DFT results

- gas-phase dissociative ionization e⁻ + α-terpinene → C9H13⁺ (SMILES C[CH]C1=CC=C(C)CC1) + CH3 + 2 e⁻, parent molecule: 1-isopropyl-4-methyl-1,3-cyclohexadiene: CCSD(T)//ωB97X-D3(BJ) 0 K thermochemical limit for the reaction 9.26 eV
- I⁻ production by DEA to gas-phase SiHFI with SiHF as the neutral fragment: CCSD(T)//ωB97X-D3(BJ) (remark: not checked against measurements) 0 K thermochemical limit for the reaction -1.14 eV
- gas-phase DEA pathway of SiH₃(NH₂) with SiH₃⁻ as the ionic fragment and NH₂ as the neutral fragment: ωB97M-V//ωB97X-D3(BJ) (remark: not checked against measurements) 0 K thermochemical limit for the reaction 2.95 eV
- gas-phase dissociative electron attachment e⁻ + InCl2(OSiMe3) → InCl(OSiMe3)⁻ + Cl: PBE0-D3(BJ)//ωB97X-D3(BJ) (remark: not checked against measurements) 0 K thermochemical limit for the reaction 0.57 eV